Computed values

1. silicon contacted by amorphous Ti$_{0.50}$Si$_{0.50}$ (sample 1) with B in place of Si at site 1 of plane 5 (4 neighboring Si atoms): PET-MAD (a learned potential, unrelaxed) segregation energy ΔE$_{seg}$ vs. bulk -0.0699 eV
2. Si-site Ga at the junction of amorphous Ti$_{0.50}$Si$_{0.50}$ with Si (sample no. 19, layer 2, site no. 4, local environment: 1 Ti, 4 Si): a tunnelling model on HSE06+SOC log₁₀ of contact resistivity ρ$_c$ in Ω-cm² -9.05
3. O$_2$ on a Cu monolayer on Ir(111) with 1/2 ML of preadsorbed O: PET-MAD (a learned potential) O$_2$ dissociation barrier 0.00 eV, O$_2$ dissociative adsorption energy E$_{ads}$ -2.02 eV
4. boron diffusion via the Si²⁺-N-Ge path with nitrogen replacing oxygen and germanium replacing Si⁴⁺ at the Si(001)/SiO$_2$ interface strained by +7.5% (model B, across site 26, Si-O-Si bond angle of 153°): DFT-HSE06 site energy difference (final site minus initial site) -0.311 eV, activation energy for migration 2.21 eV
5. silicon contacted by amorphous Co$_{0.50}$Si$_{0.50}$ (sample 4) with Ga in place of Si at site 1 of plane 3 (4 neighboring Si atoms): PET-MAD (a learned potential, unrelaxed) segregation energy ΔE$_{seg}$ vs. bulk 0.229 eV
6. Σ3(112) grain boundary in Ir with B at interstitial site 1: LDA (SIESTA, on a learned potential's structure, single-ζ) specific resistance γ$_R$ 0.5182 fΩ m²
7. Σ = 19 (331) grain boundary in Cu with Si inserted into cavity 1: r²SCAN (CP2K, on a learned potential's structure) specific resistance γ$_R$ 0.5248 fΩ m²
8. the insertion of CF(OCH3) into H3Si-AsH2: CCSD(T) at the basis limit dissociation energy of the complex back to reactants 9.20 kJ/mol, insertion barrier relative to separated reactants 49.09 kJ/mol, reaction energy ΔE -127.17 kJ/mol
9. germanium diffusion path following Si(IV)–O–Si(IV) unit 26 with a bridging angle of 131° in the amorphous SiO$_2$ network (model G): PET-MAD (a learned potential) site energy difference (final site minus initial site) 0.0499 eV, activation energy for migration 1.56 eV
10. sample 2 of the contact of amorphous Ti$_{0.50}$(Si,Ge)0.50 on Si$_{0.5}$Ge$_{0.5}$ with Ge replaced by S at plane 4, site 4 (3 Ge and 1 Si neighbours): DFT-r2SCAN volume expansion caused by the dopant 3.17 Å3, energy left over after taking out the dopant atom 0.00071 eV, unsigned residual change in volume following dopant removal 0.24 Å3
11. oxygen on a monolayer of Pd on Ru(0001), after 30 L of O2 at 400 K: PET-MAD (a learned potential) differential adsorption energy ΔE$_{diff}$ of the last O adatoms -1.04 eV, adsorption energy averaged over all adsorbed O atoms -1.40 eV
12. silicon contacted by amorphous Zr$_{0.50}$Si$_{0.50}$ (sample 1) with Ga in place of Si at site 1 of plane 4 (4 neighboring Si atoms): r²SCAN (VASP, relaxed, k points: 6) segregation energy ΔE$_{seg}$ vs. bulk -0.14 eV, electron SBH shift 0.557 eV, volume expansion caused by the dopant 0.218 Å3
13. silicon contacted by amorphous Ti$_{0.33}$Si$_{0.67}$ (sample 3) with As in place of Si at site 1 of plane 3 (4 neighboring Si atoms): r²SCAN (our DFT code, unrelaxed) segregation energy ΔE$_{seg}$ vs. bulk -0.315 eV, electron SBH shift -0.755 eV
14. Si hopping along O-Si⁴⁺-O at a Si(001)/SiO2 interface, model A (around 16: Si-O-Si 140° and 162°): HSE06 (CP2K, on relaxed structures) energy of formation relative to the atom in the silicon crystal 2.72 eV, site energy difference (final site minus initial site) 1.14 eV
15. N hopping along Ge(for Si⁰)-Ge(for Si³⁺)-S(for O) at a rough Si(001)/SiO2 interface (entry 19: Si-Si 2.35 Å, Si-O-Si 140°) at +2.0% strain: DFT-HSE06 energy of formation relative to the atom in the silicon crystal -0.292 eV, activation energy for migration 2.00 eV
16. O adsorbed on monolayer Rh on Cu(111) under +1% strain: BEEF-vdW (Quantum ESPRESSO) O adsorption energy at 1/4 ML coverage -1.99 eV, differential E$_{ad}$ of O (θ from 1/4 to 1/2 ML) -0.996 eV, incremental adsorption energy of O from 1/2 to 1 ML coverage 0.0409 eV, change in surface work function upon adsorption of 1/4 ML 0.42 eV, O–surface stretching frequency at 1/4 ML 544 1/cm